1. gas-phase protolysis MoCp2Cl2 + HCl → MoCpCl3 + CpH: transition-state theory with Eckart tunneling on ωB97M-V//ωB97X-D3(BJ) (remark: this method missed its lab check on rates; part of the path wasn't followed, so the barrier may be higher; needs a change of spin, so may be far slower; another path, which needs no crossing of spins, may set the rate) log10 of the reaction probability per collision (100 °C, triplet path, high-pressure limit) -21.6, log10 of the reaction probability per collision (200 °C, triplet path, high-pressure limit) -17.8, log10 of the reaction probability per collision (300 °C, triplet path, high-pressure limit) -15.3, log10 of the reaction probability per collision (400 °C, triplet path, high-pressure limit) -13.5
2. cubic W (tungsten) (Im-3m), randomly distributed Ge_W substitutional defects, 12.0 per 100 lattice sites: GGA-PBEsol typical distance from Ge to the nearest Ge 3.05 Å, typical distance from Ge to the nearest W 2.68 Å, typical distance from W to the nearest W 2.69 Å
3. bare C54-TiSi2(001), W atom (bonded to 4 N, and to 2 Si of the surface) of intact adsorbed W(NtBu)2(NMe2)2, coverage 0.64 per nm²: PBEsol ΔSCF on r2SCAN+rVV10 geometries (remark: not checked against measurements; the thin slab distorts; the surface is metastable, as it has a lower form; partly dissociated, with a bond stretched by over 18%; a bond of the surface opens; less sure for a transition metal in a compound) core-level W 4f7/2 binding-energy shift (relative to W bonded to 4 N in gaseous W(NtBu)2(NMe2)2, after adding the adsorbate-free surface's work function) -2.07 eV
4. WCl5 adsorbed on H-terminated Si(110), with one H on each top Si atom, coverage 0.80 per nm², intact: r2SCAN+rVV10 deformation energy of the surface 0.09 eV, deformation energy of the adsorbate 0.30 eV, interaction energy of the deformed adsorbate and surface -0.83 eV, nonlocal dispersion term of the adsorption energy -0.41 eV, zero-point energy change on adsorption 0.02 eV, highest harmonic wavenumber of the adsorbate 403 cm-1
5. reaction AlH(Cp)* → Al(Cp)* + H* on Al-terminated D023-ZrAl3(110): rev-vdW-DF2 (remark: this method puts whole depositions too far uphill) reaction energy (each species adsorbed separately) 0.05 eV
6. orthorhombic Si2N2O (disilicon dinitride oxide) (Cmc2_1), sinoite structure, axes c < b < a, in shear on (001) along [110], other stresses relaxed: r²SCAN true shear stress (at 1.4% shear strain) 1.06 GPa, true shear stress (at 3.5% shear strain) 2.66 GPa, true shear stress (at 7% shear strain) 5.30 GPa, true shear stress (at 10.5% shear strain) 7.92 GPa, true shear stress (at 14% shear strain) 10.5 GPa, true shear stress (at 17.5% shear strain) 13.0 GPa
7. cubic InAs (indium arsenide) (F-43m), in biaxial tension in (110), equal strains in the plane, free along its normal: r²SCAN distance between the In-As neighbours that the load stretches most (at 10% biaxial strain) 2.864 Å, distance between the In-As neighbours that the load stretches most (at 12% biaxial strain) 2.918 Å, distance between the In-As neighbours that the load stretches most (at 14% biaxial strain) 2.973 Å, distance between the In-As neighbours that the load stretches most (at 16% biaxial strain) 3.035 Å, distance between the In-As neighbours that the load stretches most (at 18% biaxial strain) 3.097 Å, distance between the In-As neighbours that the load stretches most (at 20% biaxial strain) 3.161 Å
8. BN (F-43m), Si on B's site next to a vacancy of B, charge 0, spin 1, about Cs symmetry, nucleus: B with 4 N at 1.52 to 1.58 Å, 1.52 Å from the atom with the most spin: r2SCAN on HSE06 geometries quadrupole coupling eQVzz/h of ¹¹B 0.38 MHz, net spin on the atom (in its Voronoi cell) -0.009 electrons
9. an O vacancy near the interface of amorphous Al2O3 on SnO(001), 6.1 Å into the amorphous Al2O3 from interface 2, at a site bonded to 3 Al: HSE06+D3(BJ) (remark: one site in one model; this method missed its lab check) isotropic Al-27 hyperfine coupling of the atom with the most spin (charge state +1) 741.9 MHz
10. clean Co(0001) surface, Al atom (bonded to C and Cl, and to 3 Co of the surface) of intact adsorbed AlMe2Cl, coverage 1.19 per nm²: RPBE ΔSCF on r2SCAN+rVV10 geometries (remark: its lab check passed, but had no case like this; partly dissociated, with a bond stretched by over 18%; its calibration, in a metal, may not carry over; at best metastable, as a reacted form is lower) core-level Al 2p3/2 binding energy (from the Fermi level, calibrated to one measured line) 73.14 eV
11. trigonal Cu2Al3 (P-3m1), freestanding NW (wire axis ∥ [10-10], D = 0.99 nm), 38 atoms per repeat, as Al22Cu16, 300 K, current along the wire: RPBE on rescaled r2SCAN geometries (remark: not checked against measurements; run without spin, though it may be magnetic) ballistic conductance (Fermi level shifted by -0.2 eV) 3.15 G₀, ballistic conductance (Fermi level shifted by -0.1 eV) 3.79 G₀, ballistic conductance (Fermi level shifted by +0.1 eV) 3.40 G₀, ballistic conductance (Fermi level shifted by +0.2 eV) 4.39 G₀
12. tetragonal IrO2 (iridium oxide) (P4_2/mnm), cleavage along the (101) plane, rutile-type structure, cut between atomic planes 0.99 Å apart, with O outermost on both sides: r²SCAN traction (at a rigid opening of 0.15 Å) 33.7 GPa, traction (at a rigid opening of 0.3 Å) 45.6 GPa, traction (at a rigid opening of 0.38 Å) 46.8 GPa, traction (at a rigid opening of 0.45 Å) 45.9 GPa, traction (at a rigid opening of 0.6 Å) 40.7 GPa, traction (at a rigid opening of 0.8 Å) 31.1 GPa
13. bare GaN(10-10), ordered monolayer of the sulfonic acid C18H38O3S (R-SO3H → RSO3* + H*, R = octadecyl, H* on a surface anion), 3.04 molecules per nm², 1 per cell: rev-vdW-DF2 (remark: this kind of calculation missed its lab check; such tilts were far too large) tilt of the tails from the surface normal 54 degrees
14. the reaction SiFI* → SiI* + F* on Si/Ti-terminated Ti5Si3(0001): harmonic transition-state theory on rev-vdW-DF2 (remark: this method missed its lab check on barriers; the program warned about an electronic state; the barrier may be too low, as DFT didn't follow the whole path) log10 of the forward rate constant in s⁻¹ (200 °C) 9.9, log10 of the forward rate constant in s⁻¹ (300 °C) 10.5, log10 of the forward rate constant in s⁻¹ (400 °C) 10.8, log10 of the backward rate constant in s⁻¹ (300 °C, per site at unit coverages) 3.6
15. substitutional Mg on a Ti site at the C54 TiSi2(001)/Si-terminated 3C-SiC(111) coincidence interface, one solute atom per 0.59 nm², matched at 3:7 surface cells, rotated by 10.7°, SiC strained by 1.6% and 1%, with a the shortest axis and c the longest: GGA-PBEsol (remark: the same calculation in r2SCAN missed its lab check; an idealized interface, with no sites tried inside the SiC) Rice-Wang change in the work of separation per solute atom (negative if embrittling) (solute on the TiSi2 fracture surface) -1.26 eV
16. fluorinated bixbyite Y2O3(111), with 3.1 F per nm², reaction Y* + F* + SiI4(g) → YI* + SiFI3(g) at a top Y atom (originally bonded to 3 O and 3 F), 1.94 nm² cell: rev-vdW-DF2//r2SCAN+rVV10 (remark: not checked against measurements; a state may be metastable) reaction energy of the ligand's uptake -0.33 eV